crystal; symmetry; system; functional; remark; result
In5Te6; C2/m; neutral Te vacancy (site 2 of 2), 33-atom cell; r2SCAN+SOC; -; average DOS within approximately ±0.4 eV of the Fermi level 0.282 states/eV per atom
α-OPb; -; Ir atom occupying a Pb lattice site (Ir_Pb), sublattice concentration 1/16; DD-r2SCANH; doubtful: differences from other cells or methods may come from unequal k-meshes, smearings or other settings; maximum spin magnetic moment on a single atom 0.669 μ_B
CuHfRhZn; F-43m; -; MACE-MPA-0 (machine-learned potential); -; heat of formation -0.44 eV per atom
fergusonite NbO4Y; C2/c; -; r2SCAN; -; mean Y–neighbor distance (8 nearest neighbors) 2.359 Å